{"formula": "CrPtPd₆", "sg": "P4/mmm", "xc": "HSE03", "N(E) within ~0.2 eV of EF [states/eV per atom]": 0.827, "spin polarization near the Fermi level [%]": 58.51, "maximum local spin moment [μB]": 3.687}
{"formula": "Ru₇Rh₂Ni", "sg": "P3m1", "case": "(0001)-plane biaxial strain: -1.5%", "xc": "optB86b-vdW", "N(E) within ~0.2 eV of EF [states/eV per atom]": 0.985}
{"formula": "La3ScPt4", "sg": "P4/mmm", "xc": "GGA-PBEsol", "remark": "doubtful", "N(E) within ~0.2 eV of EF [states/eV per atom]": 0.739}
{"formula": "MnCo₂Si", "sg": "Fm3̄m", "case": "same cell size and shape as MnRh₂Si", "xc": "TPSS", "N(E) within ~0.2 eV of EF [states/eV per atom]": 0.404, "mean magnitude of the group velocity on the Fermi surface [10⁵ m/s]": 4.267, "spin polarization near the Fermi level [%]": 84.11, "maximum local spin moment [μB]": 3.183, "lab value": "unstrained MnCo2Si (Heusler, Fm-3m): ordered moment = 3.57 μB (for Mn)"}
{"formula": "Sc₄LiCu₂Zn", "sg": "R3̄m", "xc": "GGA-PBEsol", "N(E) within ~0.2 eV of EF [states/eV per atom]": 0.993, "Voigt–Reuss–Hill shear modulus [GPa]": 35.91, "E_VRH [GPa]": 93.11, "c11 [GPa]": 132.6, "c12 [GPa]": 52.81, "c13 [GPa]": 45.49}
{"formula": "Ti₂MnIn", "sg": "P4/mmm", "case": "under 2 GPa", "xc": "r²SCAN", "N(E) within ~0.2 eV of EF [states/eV per atom]": 0.402, "mean magnitude of the group velocity on the Fermi surface [10⁵ m/s]": 2.601}
{"formula": "Hf₄MoN₄", "sg": "I4/m", "xc": "rVV10", "N(E) within ~0.2 eV of EF [states/eV per atom]": 0.209}
{"formula": "Cu₂GeSTe₂", "sg": "Imm2", "case": "strained +2.25% in shear between [100] and [010]", "xc": "r²SCAN+SOC", "N(E) within ~0.2 eV of EF [states/eV per atom]": 0.234}
{"formula": "WAs", "sg": "Pnma", "case": "same cell size and shape as WP", "xc": "GGA-PBEsol", "N(E) within ~0.2 eV of EF [states/eV per atom]": 0.368, "Voigt–Reuss–Hill shear modulus [GPa]": 137.0, "E_VRH [GPa]": 362.7, "ν_VRH": 0.324, "polycrystalline longitudinal sound velocity [km/s]": 5.912, "aggregate shear-wave velocity VS [km/s]": 3.017}
{"formula": "hexagonal tungsten mononitride", "sg": "P6̄m2", "xc": "optB88-vdW", "N(E) within ~0.2 eV of EF [states/eV per atom]": 0.527, "mean magnitude of the group velocity on the Fermi surface [10⁵ m/s]": 6.910}
{"formula": "MnFe₆", "sg": "C2/m", "case": "ε_[010] = +1%, uniaxial", "xc": "r²SCAN", "remark": "not the ground state; doubtful: it relaxed to a cell whose proportions differ from the given one's by over 8%", "N(E) within ~0.2 eV of EF [states/eV per atom]": 0.779, "spin polarization near the Fermi level [%]": -64.67, "maximum local spin moment [μB]": 3.519, "E_strain [meV per atom]": 0.905, "longitudinal stress in uniaxial tension (+) or compression (−) [GPa]": 1.962}
{"formula": "Mo₂RhS₂Se₄", "sg": "P3m1", "xc": "r²SCAN+rVV10", "N(E) within ~0.2 eV of EF [states/eV per atom]": 0.261}
{"formula": "TaS₂ (tantalum disulphide)", "case": "2D form", "xc": "GGA-PBEsol", "N(E) within ~0.2 eV of EF [states/eV per atom]": 0.759}
{"formula": "rhombohedral elemental bismuth", "sg": "R3̄m", "case": "(101̄0)-plane biaxial strain: -2%", "xc": "r²SCAN+D3(BJ)", "N(E) within ~0.2 eV of EF [states/eV per atom]": 0.071}
{"formula": "AuPbBi", "sg": "P3m1", "xc": "rSCAN", "N(E) within ~0.2 eV of EF [states/eV per atom]": 0.415, "mean magnitude of the group velocity on the Fermi surface [10⁵ m/s]": 9.014}
{"formula": "TiRh₇", "sg": "Fm3̄m", "xc": "HSE", "remark": "doubtful: the k-mesh, or the interpolation on it, may be too coarse", "N(E) within ~0.2 eV of EF [states/eV per atom]": 0.816}